Ir2BaB2 (I4/mmm), (101) surface, 3.7 Å film | r2SCAN | E_surf: 1.48 J/m2
AuGeAs2 (I-42d), V_Ge^0 center, 32-atom cell, from the pure elements | HSE06 (remark: doubtful: it includes the strain energy of another functional's geometry) | defect formation enthalpy ΔH_f: 2.60 eV
NiFr2Cl6 (Fm-3m), V_Cl^0 center, 36-atom cell, from the pure elements | r2SCAN+rVV10 | defect formation enthalpy ΔH_f: 0.58 eV
Cu2Ca3 (P4/mbm), Zn_Cu center, 1 in 12 | r2SCAN | lattice parameter a: 7.776 Å | lattice parameter c: 4.360 Å | ⟨d_NN⟩ at the dopant site: 2.470 Å | change in cell volume per atom: 0.781 %
beryllium diphosphide (BeP2) (C2/c), Ga_Be center (site 2 of 2), 1 in 8 | HSE06 | theoretical width of the largest electronic gap close to E_F: 1.460 eV | theoretical HOMO-LUMO energy gap ΔE_HL: 0.000 eV
Ba2Au4Ga3Sn (P-4m2), neutral Ga vacancy (4-fold site), 30-atom cell | HSE06 | density of states within about 0.4 eV of the Fermi energy: 0.396 states/eV per atom
BeZn3Te4 (P-4m2) | LDA | theoretical width of the largest electronic gap close to E_F: 1.447 eV | theoretical HOMO-LUMO energy gap ΔE_HL: 1.447 eV
HfScNbB6 (P-6m2) | PET-MAD-S 1.6 (machine-learned potential) | polycrystalline shear modulus in the Voigt-Reuss-Hill approximation: 195.1 GPa | Young's modulus (Voigt–Reuss–Hill average): 438.3 GPa | frequency of the highest optical mode at Γ in the computed cell: 737.8 cm-1 | excess enthalpy over a mechanical mixture of P6/mmm Sc2NbB6 and P6/mmm Hf2NbB6: -10.09 meV per atom | Poisson's ratio from the Hill-averaged bulk and shear moduli: 0.123 | longitudinal wave velocity of the polycrystalline aggregate: 7.893 km/s
barium zinc oxysulfide (BaZnOS) (P3m1), Cl_O center, 1 in 9 | LAK (remark: doubtful: it includes the strain energy of another functional's geometry) | ΔE_sub: 3.02 eV
CuAgGeSe3 (Cc), (010) surface, 12.1 Å film | r2SCAN | E_vac − E_VBM: 5.17 eV
Au6GeBi2 (P-3m1), (10-10) surface, 10.1 Å film | LDA | WF: 4.93 eV
HgCd2SeTe2 (Cm), (010) surface, 9.0 Å film | r2SCAN | E_surf: 0.24 J/m2
Ir2Fe25 (Immm), close pair | HSE06 (remark: doubtful: it includes the strain energy of another functional's geometry) | pair binding energy (negative = bound): 0.215 eV
ordered CaPtSi0.25Ge0.75 (R3) | rev-vdW-DF2 (remark: doubtful: it includes the strain energy of another functional's geometry) | heat of formation: -0.88 eV atom⁻¹
Au2NiCo3Mn2N (Fmm2) | OFR2 (remark: doubtful: it includes the strain energy of another functional's geometry) | excess enthalpy over a mechanical mixture of I4/mmm Mn2Ni4Au2N and I4/mmm Mn2Co4Au2N: 6.248 meV per atom
HfK2H6 (P-62m) | PBEsol | incompressibility: 39 GPa